Formula & System & Functional & Remark & Intrinsic-atomic-orbital (IAO) charge of O (ground state) [e] \\
\hline
amorphous SiO$_2$ with an amorphous HfO$_2$ overlayer & O atom (bonded to 2 Si at 1.57 Å with an angle of 174°; 6.0 Å into the amorphous SiO2 from the interface) in a stack & HSE06 & one small model of the interface & -0.93 \\